Calculated properties

When CaSn [Cmcm] is calculated with r²SCAN, the imaginary part of the dielectric constant due to interband transitions at 3 eV is 17 and the imaginary part of the dielectric constant due to interband transitions at 5 eV is 6.0.

When ReB2-type WB2 [P63/mmc] is calculated with r²SCAN, the unscreened Drude plasma frequency ħω_p is 3.49 eV, the minimum principal-axis bare plasma energy ħω_p,min is 2.92 eV, the solar absorptivity of the opaque material is 49 %, the fraction of daylight transmitted by a 10-nm-thick film is 18 %, the energy width ΔE of the hyperbolic window is 0.00 eV and the mean imaginary part of the interband dielectric function from 800 to 2500 nm is 24.

We ran r²SCAN on strontium gold silicide (Sr2AuSi) [Amm2, No. 38] and found that its density of states at the Fermi level is 0.50 per eV per atom.

When lithium thallium hafnium fluoride (LiTlHfF6) [P-31c, No. 163] is calculated with r²SCAN, the occupation n_2p per F atom is 5.6 and the occupied F 2p band center relative to the valence band maximum is -2.76 eV.